First-principles data

TaNbW2S8, Cl incorporated on the S sublattice (Cl_S) (next to 1 Nb, 1 Ta and 1 W) in a sheet, 1 in 24 by DFT-PBE -> ΔE_sub -0.42 eV
In3P2As (space group P3m1), Zn incorporated on the In sublattice (Zn_In) (next to 3 As and 1 P), 1 in 12 by PBE+D3(BJ) (remark: doubtful: it includes the strain energy of another functional's geometry) -> ΔE_sub 0.47 eV
NaAlSi (space group P4/nmm), Ga incorporated on the Si sublattice (Ga_Si), 1 in 8 by DFT (LDA) -> ΔE_sub 0.02 eV
Sn3SiC4 (space group P-43m), Ga substituting for Sn, 1 in 12 by AM05 (remark: doubtful: it includes the strain energy of another functional's geometry) -> ΔE_sub 0.16 eV
GeSi2C2Sn (space group Cm), B incorporated on the Si sublattice (B_Si), 1 in 10 by DFT-PBEsol -> ΔE_sub 0.63 eV
Al2PAs (space group P3m1), In incorporated on the Al sublattice (In_Al) (next to 3 As and 1 P), 1 in 18 by DFT-PBEsol -> ΔE_sub 0.70 eV
Mg5Se2Te3 (space group C2/m), Mn substituting for Mg (site 3 of 3), 1 in 15 by SevenNet-0 (machine-learned potential) -> ΔE_sub 1.49 eV
HfSnS4 (space group P2/m), Nb incorporated on the Hf sublattice (Nb_Hf), under +1.5% of biaxial strain in the (100) plane ({0001} on the underlying hexagonal axes), 1 in 4 by DFT-r2SCAN (remark: doubtful: it includes the strain energy of another functional's geometry) -> ΔE_sub 2.10 eV
WMoTe4 (space group P-6m2), Sb incorporated on the W sublattice (Sb_W), 1 in 4 by DFT (LDA) (remark: doubtful: it includes the strain energy of another functional's geometry) -> ΔE_sub 2.52 eV
TaNb4N5 (space group P-6m2), Mo incorporated on the Ta sublattice (Mo_Ta), 1 in 4 by PET-MAD-S 1.6 (machine-learned potential) -> ΔE_sub 1.76 eV
Al4P3As (space group P-4m2), Se incorporated on the P sublattice (Se_P) (site 2 of 2), under +1.5% of biaxial strain in the (001) plane, 1 in 12 by MACE-MPA-0 (machine-learned potential) -> ΔE_sub -0.07 eV
InGa3Se3S (space group P3m1), Cd incorporated on the In sublattice (Cd_In), under +2% of biaxial strain in the (0001) plane (on the ordered crystal's own axes), 1 in 4 by revPBE+D3(BJ) (remark: doubtful: it includes the strain energy of another functional's geometry) -> ΔE_sub 0.92 eV
LaAgPb5 (space group P4/mmm), Ca substituting for La, 1 in 4 by MACE-MPA-0 (machine-learned potential) -> ΔE_sub 0.36 eV
GeSi3 (space group P3), As incorporated on the Ge sublattice (As_Ge) (site 3 of 3), 1 in 9 by revPBE -> ΔE_sub 0.42 eV
β-BaZn2As2 (space group I4/mmm), P incorporated on the As sublattice (P_As), 1 in 10 by DFT-PBEsol -> ΔE_sub -0.05 eV
3C-silicon carbide (space group F-43m), In incorporated on the Si sublattice (In_Si), 1 in 16 by MACE-MPA-0 (machine-learned potential) -> ΔE_sub 3.11 eV
Cd4Zn2S3Se3 (space group P3m1), I incorporated on the S sublattice (I_S) (site 2 of 3), 1 in 9 by DFT-PBEsol -> ΔE_sub 1.27 eV
beta-gallia, P incorporated on the O sublattice (P_O) (site 1 of 3), 1 in 18 by r2SCAN+D3(BJ) (remark: doubtful: it includes the strain energy of another functional's geometry) -> ΔE_sub 7.14 eV
A15 Nb3Al (space group Pm-3n), Sn substituting for Al, 1 in 8 by LAK (remark: doubtful: it includes the strain energy of another functional's geometry) -> ΔE_sub 0.27 eV
mullite-type Bi2Al4O9, Pb incorporated on the Bi sublattice (Pb_Bi), 1 in 4 by MACE-MPA-0 (machine-learned potential) -> ΔE_sub 1.04 eV
BiSbTe2 (space group P3m1), Se incorporated on the Sb sublattice (Se_Sb) (site 1 of 3), 1 in 9 by r2SCAN+D3(BJ) (remark: doubtful: it includes the strain energy of another functional's geometry) -> ΔE_sub 0.04 eV
Ge3Si (space group R3m), As incorporated on the Ge sublattice (As_Ge) (next to 4 Ge), 1 in 21 by SevenNet-l3i5 (machine-learned potential) -> ΔE_sub 0.24 eV
RbCd4As3 (space group R-3m), P incorporated on the As sublattice (P_As) (8-fold site), 1 in 12 by DFT-PBEsol -> ΔE_sub 0.15 eV
CdZn2Te3 (space group P6_3mc), In incorporated on the Zn sublattice (In_Zn) (site 1 of 2), 1 in 12 by DFT-PBEsol (remark: doubtful) -> ΔE_sub 0.89 eV